We ran DFT (r2SCAN) on the neutral Pd vacancy in palladium(II) oxychloride (Pd₂OCl₂) (I4₁/amd) (30-atom simulation cell) and found that its maximum change in position of a host atom is 0.306 Å.
When the neutral O self-interstitial in Na₂ZnO₂ (P2₁/c) (40-atom simulation cell) is calculated with hybrid DFT (HSE06), the calculated maximum bandgap in the neighbourhood of the Fermi energy is 3.154 eV and the calculated electronic gap between occupied and empty levels is 3.154 eV.
We ran hybrid DFT (HSE06) on W₇Ag(100) surface (Cmmm) (7.9 Å thick) and found that its density of electronic states g(E) within roughly 0.2 eV on either side of the Fermi level is 0.571 states/eV per atom.
We ran DFT (LDA) on BiSO(100) surface (I4/mmm) (3.9 Å thick) and found that its calculated VBM–CBM gap is 1.60 eV.